At the BLYP level, Ta substituting for Zr in ZrW2O8 [Pmn21] (1 in 4) (remark: doubtful: the moment doesn't fit the electron count, so bands are partly filled on this k-mesh) shows a net spin moment of the cell of 0.704 μB and a largest spin moment on one atom of 0.232 μB.
At the PBEsol level, a Cu_Ni center in Ni2SrF6 [P-31m] (1/6 substitution) shows a net spin moment of the cell of 11 μB and a largest spin moment on one atom of 1.701 μB.
At the r2SCAN+D3(BJ) level, a Sb_S center (10-fold site) in Bi2Sr2O2S3 [C2/m] (1/9 substitution) shows a net spin moment of the cell of 1 μB and a largest spin moment on one atom of 0.482 μB.
At the HLE17 level, an Au_Zn center in ZnCd3O4 [Pmn21] (1/4 substitution) shows a net spin moment of the cell of 0.997 μB and a largest spin moment on one atom of 0.305 μB.
According to HISS, a vanadium substitutional on Nb in NbNa2F6 [P42/mnm] (1/4 substitution) has a net spin moment of the cell of 3.653 μB and a largest spin moment on one atom of 1.649 μB.
According to PBEsol+U, a P_O center (3-fold site) in NbGdO4 [C2/c] (1/16 substitution) (remark: doubtful: the run may have ended in a false, metastable or unconverged electronic or spin state) has a net spin moment of the cell of 29 μB.
According to r2SCAN+D3(BJ), a Sc_Zr center (next to 6 S) in Zr2Hf3S6Se4 [P3m1] (1/6 substitution) (remark: doubtful) has a net spin moment of the cell of 0.162 μB and a largest spin moment on one atom of 0.018 μB.
At the LDA level, an Al_Sn center in SnGeSe2 [Pmn21] (dopant: Al, 25%) shows a net spin moment of the cell of 0.931 μB and a largest spin moment on one atom of 0.146 μB.
According to PBEsol, a Va_Na× center (site 5 of 5) in NiNa4TeO6 [P-1] (cell size N_atoms = 48) has a net spin moment of the cell of 7 μB and a largest spin moment on one atom of 1.529 μB.
According to LDA, a Ga_Mg center (site 1 of 2) in high-pressure clinoenstatite (MgSiO3) (1/12 substitution) has a net spin moment of the cell of 0.982 μB and a largest spin moment on one atom of 0.430 μB.
According to r2SCAN+rVV10, a P_As center in H2CuFe2As2O10 [P-1] (1/4 substitution) (remark: not the ground state) has a net spin moment of the cell of 22 μB and a largest spin moment on one atom of 4.041 μB.
At the r2SCAN+rVV10 level, a Va_O× center (site 1 of 3) in NiSiO3 [C2/c] (cell size N_atoms = 40) shows a net spin moment of the cell of 16 μB and a largest spin moment on one atom of 1.718 μB.
According to EV93, Ga substituting for Ge in Zn2GeO4 [I41/amd] (1 in 4) has a net spin moment of the cell of 0.978 μB and a largest spin moment on one atom of 0.098 μB.
According to r2SCAN+rVV10, Pb substituting for Ag (site 2 of 2) in Ba2Ag2Se3 [P-1] (1 in 8) has a net spin moment of the cell of 1 μB and a largest spin moment on one atom of 0.229 μB.
At the PBEsol level, a Ge_As center in CaBaAs2 [P-6m2] (1/16 substitution) (remark: doubtful: the moment doesn't fit the electron count, so bands are partly filled on this k-mesh) shows a net spin moment of the cell of 0.889 μB and a largest spin moment on one atom of 0.148 μB.
According to PBEsol+SOC, a Nb_Si center in wadsleyite (Mg2SiO4) [Imma] (1/4 substitution) has a net spin moment of the cell of 0.996 μB, a largest spin moment on one atom of 0.668 μB and a largest orbital moment on one atom, in size of 0.056 μB.